According to LC-ωPBE-D3(BJ)/SMD//B3LYP-D4, the aqueous cleavage of the Si-O bond of Si(OH)2-O in the ring Si(OH)2O(SiH2O)3 (a cluster model of SiO2) by water (3 further explicit waters, in pure water, associative path) (remark: this method missed its lab check) has a Gibbs free energy barrier at 25 °C (largest rise from the reactants or any preceding minimum) of 84.1 kJ mol⁻¹ and a log₁₀(k_TST/s⁻¹) per bond (pure H₂O, 25 °C) of -1.9.

At the r²SCAN-D4/SMD//B3LYP-D4 level, the aqueous oxidation of the Si-Si bond of SiH(SiH3)2-SiH3 (a cluster model of silicon) by peracetic acid with HF (3 further explicit waters, etchant at 1 mol/L, its parts already together, one-step oxidation) (remark: this method missed its lab check) shows a Gibbs free energy barrier at 25 °C (largest rise from the reactants or any preceding minimum) of 81.5 kJ mol⁻¹ and a base-10 logarithm of the per-bond Eyring rate in s⁻¹ at 25 °C and a pre-associated etchant concentration of 1 mol L⁻¹ of -1.5.

At the PBE0-D3(BJ)/SMD//B3LYP-D4 level, the aqueous cleavage of the Si-Br bond of Si(SiH3)3-Br (a cluster model of silicon after a halogen's etch) by HF (2 further explicit waters, etchant at 1 mol/L, associative path) (remark: this method missed its lab check) shows a Gibbs free energy barrier at 25 °C (largest rise from the reactants or any preceding minimum) of 54.9 kJ mol⁻¹ and a log10 of the Eyring rate constant per bond (s⁻¹) at 25 °C and 1 M etchant of 3.2.

At the ωB97M-V/C-PCM//B3LYP-D4 level, germanium–hydrogen bond cleavage by HF in aqueous media for germanium modeled as a GeH(GeH3)2–H cluster (no further explicit waters, etchant at 1 mol/L, direct path with no adduct) (remark: this method missed its lab check; ωB97M-V's barriers for Ge and SiGe are far above those from measured etch rates) shows a Gibbs free energy barrier at 25 °C (largest rise from the reactants or any preceding minimum) of 183.3 kJ mol⁻¹ and a log10 of the Eyring rate constant per bond (s⁻¹) at 25 °C and 1 M etchant of -19.3.

At the ωB97M-V/C-PCM//B3LYP-D4 level, the aqueous cleavage of the Si-C bond of Si(OH)3-CH2SiH3 (a cluster model of SiC or SiCO) by water (helped by ethylenediamine) (3 further explicit waters, etchant at 1 mol/L, associative path) (remark: this method missed its lab check) shows a Gibbs free energy barrier at 25 °C (largest rise from the reactants or any preceding minimum) of 114.8 kJ mol⁻¹ and a log10 of the Eyring rate constant per bond (s⁻¹) at 25 °C and 1 M etchant of -7.3.

According to LC-ωPBE-D3(BJ)/SMD//B3LYP-D4, Cl⁻-induced W–O bond scission in the WO3 model cluster WO2(OH)-OWO2OH in water (3 further explicit waters, etchant at 1 mol/L, a path on which the metal first binds the new group) (remark: this method missed its lab check; the metal has fewer neighbors than in many solids, so may react far more easily than its film; the metal may hold too few waters; ωB97M-V's barriers on metals are below measured ones; forms with a further bridge, which can be much lower, were left out) has a Gibbs free energy barrier at 25 °C (largest rise from the reactants or any preceding minimum) of 42.4 kJ mol⁻¹ and a log10 of the Eyring rate constant per bond (s⁻¹) at 25 °C and 1 M etchant of 5.4.

At the ωB97M-V/C-PCM//B3LYP-D4 level, the reaction of the F⁻ anion with the silicon nitride model compound Si(NH2)(OH)2-N(SiH3)2 to break the Si–N bond under aqueous conditions (3 further explicit waters, etchant at 1 mol/L, associative path) (remark: this method missed its lab check; ωB97M-V's Si-N barriers are far below those from measured etch rates) shows a Gibbs free energy barrier at 25 °C (largest rise from the reactants or any preceding minimum) of 75.4 kJ mol⁻¹ and a log10 of the Eyring rate constant per bond (s⁻¹) at 25 °C and 1 M etchant of -0.4.

According to LC-ωPBE-D3(BJ)/SMD//B3LYP-D4, the aqueous cleavage of the Ge-H bond of Ge(GeH3)(OH)2-H (a cluster model of germanium) by F⁻ (3 further explicit waters, etchant at 1 mol/L, an alternative to the lowest path found, associative path) (remark: this method missed its lab check; ωB97M-V's barriers for Ge and SiGe are far above those from measured etch rates) has a Gibbs free energy barrier at 25 °C (largest rise from the reactants or any preceding minimum) of 157.9 kJ mol⁻¹.

According to r²SCAN-D4/SMD//B3LYP-D4, the hydrolysis of the Ge-Ge bond in Ge(GeH3)3-GeH3 (a cluster model of germanium) in aqueous solution (3 further explicit waters, in pure water, an alternative to the lowest path found, direct path with no adduct) (remark: this method missed its lab check; ωB97M-V's barriers for Ge and SiGe are far above those from measured etch rates) has a Gibbs free energy barrier at 25 °C (largest rise from the reactants or any preceding minimum) of 189.3 kJ mol⁻¹.

At the r²SCAN-D4/SMD//B3LYP-D4 level, the breaking of the silicon-silicon bond in SiH2(OH)-SiH3 (a molecular model of silicon) by the OH⁻ ion in water (3 further explicit waters, etchant at 1 mol/L, associative path) (remark: this method missed its lab check) shows a Gibbs free energy barrier at 25 °C (largest rise from the reactants or any preceding minimum) of 50.1 kJ mol⁻¹ and a log10 of the Eyring rate constant per bond (s⁻¹) at 25 °C and 1 M etchant of 4.0.

At the ωB97M-V/SMD//B3LYP-D4 level, the rupture of the Si–Si bond in Si(SiH3)2(OH)-SiH3 (a cluster representing silicon) by hydrolysis in aqueous medium with H3PO4 as promoter (3 further explicit waters, etchant at 1 mol/L, an alternative to the lowest path found, associative path) (remark: this method missed its lab check; a structure keeps a stray imaginary mode) shows a Gibbs free energy barrier at 25 °C (largest rise from the reactants or any preceding minimum) of 125.2 kJ mol⁻¹.

According to ωB97M-V/C-PCM//B3LYP-D4, the reaction GeH(GeH3)(OH)-GeH3 + HF2⁻ (Ge-Ge cleavage, aqueous, Ge cluster model) (3 further explicit waters, etchant at 1 mol/L, direct path with no adduct) (remark: this method missed its lab check; ωB97M-V's barriers for Ge and SiGe are far above those from measured etch rates) has a Gibbs free energy barrier at 25 °C (largest rise from the reactants or any preceding minimum) of 121.1 kJ mol⁻¹ and a log10 of the Eyring rate constant per bond (s⁻¹) at 25 °C and 1 M etchant of -8.4.